[Stillinger-Weber (force field)] ordered ZnS₀.₅Se₀.₅ (P3m1), P3m1 order with 12% unlike pairs: ΔE relative to the P3m1 ordered structure (38% unlike pairs) = -2.204 meV per atom
[PBE+D3] MgZnSe2 (P3m1), P3m1 order with 25% unlike pairs (remark: doubtful: it includes the strain energy of another functional's geometry): ΔE relative to the P3m1 ordered structure (38% unlike pairs) = -1.897 meV per atom
[PET-MAD-S 1.6 (machine-learned potential)] ordered Ga₀.₃₇₅Al₀.₆₂₅N (P3m1), P3m1 order with 12% unlike pairs: ΔE relative to the P3m1 ordered structure (38% unlike pairs) = 0.651 meV per atom
[rigid-ion Morse (force field)] ordered Mg₀.₅Zn₀.₅O (P3m1), P3m1 order with 25% unlike pairs: ΔE relative to the P3m1 ordered structure (38% unlike pairs) = 0.126 meV per atom
[r2SCAN] GaAlP2 (P3m1), P3m1 order with 50% unlike pairs: ΔE relative to the P3m1 ordered structure (38% unlike pairs) = 0.533 meV per atom